Simulation summary

- ScWCu2C [C2/m]: r2SCAN meta-GGA density 9.31 g/cm³, energy above competing phases 59 meV/atom, cohesive energy 5.72 eV/atom, states at Fermi level 0.30 per eV per atom
- FeV(BO3)2 [P312]: r²SCAN+U density 4.07 g/cm³, energy above competing phases 72 meV/atom
- Ti2SnO5 [P21]: r²SCAN+rVV10 density 4.82 g/cm³, energy above competing phases 51 meV/atom, cohesive energy 6.29 eV/atom
- Cu4SnTe4 [P1]: r²SCAN+rVV10 density 6.47 g/cm³, energy above competing phases 41 meV/atom, cohesive energy 3.43 eV/atom, states at Fermi level 0.08 per eV per atom
- Ba2HfO4 [I4/mmm]: r2SCAN meta-GGA density 7.34 g/cm³, energy above competing phases -10 meV/atom, cohesive energy 6.54 eV/atom
- Cu2NiO3 [Pmmn]: r²SCAN+U density 6.61 g/cm³, energy above competing phases 32 meV/atom
- AlRuO4 [I4_1md]: r²SCAN+U density 5.42 g/cm³, energy above competing phases 7 meV/atom
- ordered Mg0.8Hg0.2O [R-3m]: r²SCAN+rVV10 density 5.91 g/cm³, energy above competing phases 22 meV/atom, cohesive energy 4.71 eV/atom
- K4LiInSn3 [Cc]: r2SCAN meta-GGA density 3.17 g/cm³, energy above competing phases -18 meV/atom, cohesive energy 2.25 eV/atom
- Zn3GaN3 [P2_1/c]: r2SCAN meta-GGA density 6.29 g/cm³, energy above competing phases 28 meV/atom, cohesive energy 3.27 eV/atom
- Ga4Si [P2/c]: r2SCAN meta-GGA density 5.23 g/cm³, energy above competing phases 19 meV/atom, cohesive energy 3.19 eV/atom, states at Fermi level 0.14 per eV per atom
- Hf2NbIn [P4/mmm]: r2SCAN meta-GGA density 11.26 g/cm³, energy above competing phases -5 meV/atom, cohesive energy 5.60 eV/atom, states at Fermi level 0.83 per eV per atom
- Rb3AgO(NO3)F [P-6]: r2SCAN meta-GGA density 3.69 g/cm³, energy above competing phases 88 meV/atom, cohesive energy 3.47 eV/atom
- La2CrO6 [P-1]: r2SCAN meta-GGA density 5.45 g/cm³, cohesive energy 6.18 eV/atom
- GeMoO4 [P2_1]: r2SCAN meta-GGA density 6.33 g/cm³, energy above competing phases 19 meV/atom, cohesive energy 5.42 eV/atom, states at Fermi level 0.08 per eV per atom
- BiSbS [P-3m1]: r²SCAN+rVV10 density 7.02 g/cm³, energy above competing phases 31 meV/atom, cohesive energy 3.03 eV/atom, states at Fermi level 0.10 per eV per atom
- Gd3Nb4O3 [Cm]: r2SCAN meta-GGA density 8.23 g/cm³, energy above competing phases 78 meV/atom, cohesive energy 6.41 eV/atom, states at Fermi level 0.61 per eV per atom
- CrVTe4 [P2/m]: r²SCAN+rVV10 density 6.54 g/cm³, energy above competing phases 69 meV/atom, cohesive energy 3.51 eV/atom, states at Fermi level 0.51 per eV per atom
- NbNi3Se5 [Pmn2_1]: r²SCAN+rVV10 density 6.98 g/cm³, energy above competing phases 49 meV/atom, cohesive energy 4.43 eV/atom, states at Fermi level 0.41 per eV per atom
- BaAg2Te2O8 [C2]: r2SCAN meta-GGA density 5.87 g/cm³, energy above competing phases 85 meV/atom, cohesive energy 3.88 eV/atom
- MnFeO2(OH) [Cmc2_1]: r²SCAN+U+rVV10 density 4.45 g/cm³, energy above competing phases 23 meV/atom
- Fe4Mo3O14 [P4_2/mnm]: r²SCAN+U density 5.24 g/cm³, energy above competing phases 44 meV/atom
- Be7Si2O11 [C222]: r2SCAN meta-GGA density 3.08 g/cm³, energy above competing phases 94 meV/atom, cohesive energy 6.24 eV/atom
- Sr2Y2Se5 [C2/m]: r2SCAN meta-GGA density 4.47 g/cm³, energy above competing phases 16 meV/atom, cohesive energy 5.00 eV/atom
- NaZnBi6 [C2/m]: r2SCAN meta-GGA density 8.48 g/cm³, energy above competing phases 18 meV/atom, cohesive energy 2.12 eV/atom, states at Fermi level 0.12 per eV per atom
- ScSiBi4 [P-1]: r²SCAN+rVV10 density 8.45 g/cm³, energy above competing phases 94 meV/atom, cohesive energy 3.41 eV/atom, states at Fermi level 0.33 per eV per atom
- ScIr6Sn [Fm-3m]: r2SCAN meta-GGA density 17.94 g/cm³, energy above competing phases 121 meV/atom, cohesive energy 6.56 eV/atom, states at Fermi level 0.88 per eV per atom
- Cu3ZrO5 [P2_1/c]: r2SCAN meta-GGA density 6.03 g/cm³, energy above competing phases 46 meV/atom, cohesive energy 5.22 eV/atom
- MgNb [Cmme]: r2SCAN meta-GGA density 4.93 g/cm³, energy above competing phases 53 meV/atom, cohesive energy 4.02 eV/atom, states at Fermi level 0.76 per eV per atom
- ordered Ba0.5Ca0.5SnSb2 [Pmc2_1]: r2SCAN meta-GGA density 5.67 g/cm³, energy above competing phases 35 meV/atom, cohesive energy 3.20 eV/atom, states at Fermi level 0.14 per eV per atom
- NaCrP2S6 [P2_1/c]: r2SCAN meta-GGA density 2.38 g/cm³, energy above competing phases 12 meV/atom, cohesive energy 3.63 eV/atom
- MgCo3Zn2 [P3m1]: r2SCAN meta-GGA density 6.90 g/cm³, energy above competing phases 35 meV/atom, cohesive energy 3.19 eV/atom, states at Fermi level 0.41 per eV per atom